{"compound": "tetragonal PbTiO3", "space_group": "P4mm", "system": "P on O's site, on the 2c site with 2 Ti neighbours at a mean 1.97 Å", "method": "DD-RSH-CAM", "closest phosphorus–titanium distance, charge state -1 [angstrom]": 2.29, "distance of the P atom from the lattice site, charge -1 [angstrom]": 0.25}
{"compound": "the aqueous cleavage of the Sn-O bond of SnF3-OSn(OH)3 (a cluster model of SnO2) by HF", "system": "3 further explicit waters, etchant at 1 mol/L, a path on which the metal first binds the new group", "method": "r2SCAN-D4/SMD//B3LYP-D4", "remark": "this method missed its lab check; the metal has fewer neighbors than in many solids, so may react far more easily than its film; the metal may hold too few waters; ωB97M-V's barriers on metals are below measured ones; forms with a further bridge, which can be much lower, were left out", "Gibbs free energy of activation ΔG‡ at 25 °C for the greatest climb from the reactants or any previously reached minimum [kJ/mol]": 70.6, "common logarithm of the transition-state theory (TST) rate per bond per second in 1 molar etchant at 25 °C": 0.4}
{"compound": "amorphous InZnO_x (In/Zn = 5/1)", "system": "O atom (bonded to 2 In and 2 Zn; 3.13 Å from the defect) at an O vacancy holding one H (charge +1; as H on metal; the missing O was bonded to 4 In; nearest metals In at 2.0 Å, In at 2.4 Å, In at 2.4 Å, In at 2.9 Å and In at 3.4 Å)", "method": "r²SCAN", "remark": "not checked against measurements; a learned potential made the glass; without the cell's charged background, about 0.2 eV higher per unit of positive charge; with the core hole its sign may differ", "O 1s binding energy shift in the initial-state approximation, relative to the O mean in the pristine film [eV]": 0.12, "initial-state contribution to the O 1s binding energy shift, referenced to the same atom with no defect present [eV]": 0.10}
{"compound": "splitting of surface-bound CH₃CH₂I into surface-bound CH₂CH₂I and H on the iridium (111) surface already carrying 1.9 ethylcyclopentadienyl ligands per square nanometer", "system": "periodic surface cell of 1.61 square nanometres", "method": "rev-vdW-DF2", "remark": "further bonds break past the saddle", "C-H separation at the saddle point for the dissociating bond [angstrom]": 1.20, "modulus of the imaginary harmonic frequency of the transition structure on a rigid slab [cm^-1]": 108, "net atomic Bader charges summed over the adsorbate in the transition state [e]": 0.07, "ZPE difference between transition state and initial state [eV]": -0.12}
{"compound": "zinc-blende InAs", "space_group": "F-43m", "system": "H on As's site, neutral, H relaxed off the site, like an interstitial beside a vacancy, 1e20 defects/cm³", "method": "PBEsol (partly with r2SCAN force constants) + T-matrix and Boltzmann transport", "remark": "the same calculation in r2SCAN missed its lab check; from a small supercell, whose images affect the defect strongly; the host's gap nearly or wholly closes in this functional; rough, as a distortion around the defect is nearly unstable", "average rate of phonon scattering by defects at 0.5 THz [ns⁻¹]": 0.56, "average rate of phonon scattering by defects at 1 THz [ns⁻¹]": 55, "average rate of phonon scattering by defects at 1.5 THz [ns⁻¹]": 70, "average rate of phonon scattering by defects at 2 THz [ns⁻¹]": 63}
{"compound": "the gas-phase dissociative ionization e⁻ + In(SiMe3)Cl2 → InCl2 + SiMe3⁺ + 2 e⁻", "method": "CCSD(T)//ωB97X-D3(BJ)", "remark": "not checked against measurements", "thermodynamic threshold (T = 0 K) [eV]": 9.13}
{"compound": "interstitially incorporated O₂ molecule in amorphous gallium-zinc oxide (Ga:Zn molar ratio of 5:1)", "method": "HISS", "remark": "a learned potential made the glass; not checked against measurements, and a related check on crystals missed", "void-adjacent-site standard deviation of the effective U [eV]": 0.23}
{"compound": "β-Ga₂O₃", "space_group": "C2/m, monoclinic", "system": "Zn–Cl defect pair (Zn_Ga–Cl_O), charge +1, spin 1/2, on the Ga site with 4 O at a mean 1.84 Å and the O site with 3 Ga at a mean 1.91 Å, about C1 symmetry, nucleus: Zn with 3 O at 1.84 to 1.93 Å and 1 Cl at 2.31 Å, part of the defect, 1.93 Å from the atom with the most spin", "method": "HSE06", "remark": "the isotropic part lacks core polarization", "a_iso(⁶⁷Zn) [MHz]": -12.6, "⁶⁷Zn anisotropic hyperfine constant b (A∥ = a + 2b) [MHz]": -0.77}
{"compound": "the gas-phase dissociation MgH(NiPr2)⁺ → Mg(NiPr2)⁺ (rearranged) + H", "method": "ωB97M-V//ωB97X-D3(BJ)", "remark": "not checked against measurements", "dissociation energy at 0 K [eV]": 2.48}
{"compound": "HCOOH* → CHOH* + O* step on the (0001) facet of Ru precovered with 1.3 hfac per nm²", "system": "1.59 nm² cell, hfac: hexafluoroacetylacetonate", "method": "r2SCAN+rVV10//rev-vdW-DF2", "remark": "the same calculation in rev-vdW-DF2 missed its lab check on clean surfaces' barriers; an adsorbed state may be short-lived", "forward activation barrier from the adsorbed reactant [eV]": 1.06}
{"compound": "2H-AlN", "system": "Zr–B defect pair (Zr_Al–B_Al), charge 0, spin 1/2, about C1 symmetry, nucleus: Zr with 5 N at 2.08 to 2.77 Å, part of the defect and with the most spin", "method": "HSE06", "remark": "not checked against measurements", "e²qQ/h (⁹¹Zr) [MHz]": -24.1, "quadrupolar asymmetry parameter ηQ": 0.69}
{"compound": "Mo on an Al site at the Σ5 (310)[001] symmetric tilt grain boundary of θ-phase CuAl₂", "system": "Al-site substitution at the loosest site, GB area per solute 0.91 nm²", "method": "r²SCAN", "remark": "not checked against measurements", "E_seg relative to a substitutional site in bulk CuAl₂ (negative if bound) [eV]": -0.39}